| Crystal | Space group | System | Method | Result | experiment |
|---|---|---|---|---|---|
| hexagonal palladium silicide | - | - | DFT-r2SCAN | bulk modulus 192 GPa | - |
| NaAgAl2O4 | P21 | - | r2SCAN+rVV10 | electron effective mass for density of states calculations 0.44 m_e; hole density-of-states effective mass 6.95 m_e; minimum interband spacing to the next-higher band over near-edge electron states 3.66 eV; minimum directional electron effective mass 0.40 m_e; effective electron mass m_n* in the direction of largest mass 0.48 m_e; energy separation between the CBM and the opposite-spin conduction band edge 0.00 eV | - |
| rhombohedral C2CoMgO6 | R-3, No. 148 | temperature: 300 | Boltzmann equation in r2SCAN+U | average phonon linewidth-to-frequency ratio at 300 K from the Boltzmann transport equation with r2SCAN+U 1.13 %; relative contribution of phonon coherences to the lattice thermal conductivity at 300 K (BTE, r2SCAN+U) 2.77 % | - |
| tetragonal Al2BiInSb2 | P-4m2, No. 115 | - | r2SCAN+rVV10 | enthalpy of formation -0.13 eV atom⁻¹ | - |
| rhombohedral AgBa4HgSbSn | R3m, No. 160 | - | r2SCAN+rVV10 | formation energy with respect to competing phases 26 meV atom⁻¹ | - |
| orthorhombic BaGeO2 | Cmcm, No. 63 | - | DFT-r2SCAN | D_calc 5.01 g/cm3; formation energy with respect to competing phases 99 meV atom⁻¹; energy of cohesion 5.18 eV atom⁻¹ | - |
| CdAsP | I212121 | - | DFT-HSE06 | net magnetic moment μ 0.00 μ_B/atom | - |
| pyrite-type GeN2 | Pa-3, No. 205 | - | DFT-r2SCAN | net magnetic moment μ 0.00 μ_B/atom | - |
| tetragonal Co2I3N5Ti10 | P-4m2, No. 115 | - | DFT-PBEsol | enthalpy of formation -1.15 eV atom⁻¹ | - |
| orthorhombic Ba2BeTe3 | Pnma, No. 62 | - | DFT-r2SCAN | theoretical band gap 1.69 eV | - |
| monoclinic AgGeS3Sb | P21/c, No. 14 | - | r2SCAN with the gap of HSE06, with independent particles | maximum principal index of refraction at λ = 1550 nm 3.12 | - |
| TiTaO4 | Pmn21 | double counting: following, bands: r2scan, kelvin: 600, wavelength: 5000 | r2SCAN+DMFT at 600 K with no U on the anions | paramagnetic gap from the DMFT optics calculation 0.0 eV; DMFT reflectance at 5000 nm 77 %; optical absorption coefficient α at λ = 5000 nm (DMFT) 20.6 per μm; optical spectral weight ratio SW_DMFT/SW_band (0.5 eV cutoff) 86 %; DMFT solar absorptance of a flat surface 73 %; daylight transmittance of a 10 nm film of the metal from dynamical mean-field theory 90 % | - |
| delafossite silver cobalt oxide | R-3m, No. 166 | temperature: 300 | r2SCAN+U | lattice thermal conductivity along the c axis at 300 K (BTE, r2SCAN+U) 41.99 W/m-K | - |
| monoclinic Cd2Mg2SeTe3 | C2, No. 5 | - | AMSET without the carriers' screening of phonons (r2SCAN's bands fitted to HSE06's, with spin-orbit coupling) | AMSET electron drift mobility at T = 900 K 59 cm2/V·s; peak n-type thermoelectric power factor S²σ at 900 K from AMSET 4.4 μW/(cm K²); S (AMSET, n_e = 10¹⁹ cm⁻³, T = 900 K) -220 μV/K; zT_max (n-type, 900 K, assumed κ_lat) 0.31; AMSET electron mobility along the second-best axis at 900 K 58 cm2/V·s; polar optical phonon scattering rate of electrons in the pure crystal at 900 K 147.8 per ps | - |
| trigonal Bi2Ga3In2O11Sn | P3m1, No. 156 | - | DFT-r2SCAN | plasma energy (minimum over polarisation directions) 0.58 eV; second-largest principal plasma energy ħω_p as a fraction of the largest 1; solar absorptance of a flat surface 65 %; visible light transmittance of a film 10 nm thick 76 %; −ε′/ε″ (633 nm) 0.00; R at 633 nm 16 % | - |
| KMgPO4·H2O | Pmn21 | - | DFT-r2SCAN | D_calc 2.69 g/cm3; formation energy with respect to competing phases -9 meV atom⁻¹; energy of cohesion 4.71 eV atom⁻¹ | - |
| Ruddlesden-Popper Ca3O7Ti2 | - | - | DFT-r2SCAN | D_calc 3.82 g/cm3; formation energy with respect to competing phases 11 meV atom⁻¹; energy of cohesion 6.35 eV atom⁻¹ | density 3.75 g/cm³ (annealed at 1200 C) |
| CaFeH3 | Pm-3m | (100) surface | DFT-r2SCAN | surface formation energy 1.33 J/m² | - |
| trigonal AsBaCs4O12Sb3Sr3 | P3, No. 143 | - | DFT-r2SCAN | D_calc 4.89 g/cm3; formation energy with respect to competing phases -3 meV atom⁻¹; energy of cohesion 4.44 eV atom⁻¹ | - |
| rhombohedral FeMoO3 | R3c, No. 161 | - | r2SCAN+U | theoretical energy of the absorption threshold above the fundamental gap 0.03 eV; optical birefringence at 589 nm 0.439; refractive index at 589 nm 2.91 | - |
| rhombohedral CsI2LuO12Pr2 | R-3, No. 148 | - | r2SCAN0 | D_calc 5.37 g/cm3; formation energy with respect to competing phases 45 meV atom⁻¹ | - |
| cubic CoMn7 | Im-3m, No. 229 | - | r2SCAN, with independent particles | 193 nm k value of the film 1.74; film RI at 193 nm 1.05 | - |
| monoclinic ScSe2 | C2/m, No. 12 | temperature: 300 | DFT-r2SCAN | c-axis lattice thermal conductivity at 300 K from the Boltzmann transport equation with r2SCAN 5.36 W/m-K; lattice thermal conductivity enhancement on isotopic purification at 300 K (r2SCAN) 1.5 % | - |
| monoclinic Cl24Ge4PdRb6 | C2/m, No. 12 | (11-3) slab | r2SCAN+rVV10 | surface formation energy 0.14 J/m² | - |
| triclinic N4SiSrW | P1, No. 1 | - | DFT-r2SCAN | theoretical band gap 3.19 eV | - |
| monoclinic Al2AsGe4Y3Zn2 | P2/m, No. 10 | (102) slab | DFT-r2SCAN | surface formation energy 0.88 J/m² | - |
| cubic ordered Mg0.75Zn0.25O | Pm-3m, No. 221 | - | DFT-HSE06 | theoretical minimum direct band gap 5.29 eV | - |
| orthorhombic CoFe2Ni | Pmmm, No. 47 | (103) slab | DFT-r2SCAN | work function 4.44 eV | - |
| rhombohedral ordered SnAs0.25P0.75 | R-3, No. 148 | temperature: 600, bands: hse06, carriers: holes, doping: 19 | strained cells' levels (r2SCAN, without spin-orbit coupling) | DP constant for holes 2.1 eV | - |
| hexagonal P3STi4 | P63/mmc, No. 194 | - | DFT-r2SCAN | D_calc 4.24 g/cm3; formation energy with respect to competing phases 41 meV atom⁻¹; energy of cohesion 5.34 eV atom⁻¹; electronic DOS g(E_F) 0.55 per eV per atom | - |
| cubic SiTc2Ti | Fm-3m, No. 225 | (331) slab | DFT-r2SCAN | surface formation energy 2.50 J/m² | - |
| orthorhombic CHo4Se3 | Cmmm, No. 65 | - | DFT-r2SCAN | clean-limit coherence length (r2SCAN) 4288 nm; clean-limit London penetration depth (r2SCAN) 69 nm; r2SCAN product λ⟨ω²⟩ of EPC constant and mean square phonon frequency 195 meV²; r2SCAN logarithmically averaged phonon energy ħω_log 15.9 meV; defect-free depairing current density j_dp 0.00 MA/cm² | - |